DFT results

Ta3Nb2Si5 in Immm, orthorhombic by PET-MAD-S 1.6 (machine-learned potential) -> formation energy -0.1 eV per atom
CoCu2 in I4/mmm, tetragonal, (001) facet, film thickness 16.8 Å by PBE -> surface energy 1.5 J/m²